Task: estimate the DFT (PBEsol) result for F substituting for O in a sheet of NiO2 (1 in 24).
Answer: substitution energy -0.59 eV

Task: estimate the DFT (PBEsol) result for Sc(Zr) (12-fold site) in Zr5Te4 [I4/m] (site fraction 1/15).
Answer: substitution energy 0.26 eV

Q: What does DFT-LDA give for Pd(Mg) in chalcopyrite magnesium silicon arsenide (site fraction 1/16) (remark: doubtful: it includes the strain energy of another functional's geometry)?
A: The substitution energy is 1.47 eV.

Task: estimate the PET-OMat-S (machine-learned potential) result for Sr(Y) (site 2 of 3) in monoclinic yttrium oxide [C2/m] (site fraction 1/12).
Answer: substitution energy 3.54 eV